We ran PET-OMAD-S+D3(BJ) (machine-learned potential) on As3InS3Se3 (space group R3m) and found that its softest optical mode frequency at q = 0 (negative if unstable) is 24.48 1/cm. When cerium hexaboride (CeB6) (space group Pm-3m) is calculated with PBE, the softest optical mode frequency at q = 0 (negative if unstable) is 173.6 1/cm. When TiMoN2 (space group P-3m1) is calculated with MACE-MPA-0 (machine-learned potential), the softest optical mode frequency at q = 0 (negative if unstable) is 64.81 1/cm. When cuprite copper(I) oxide is calculated with PBE, the softest optical mode frequency at q = 0 (negative if unstable) is 68.90 1/cm.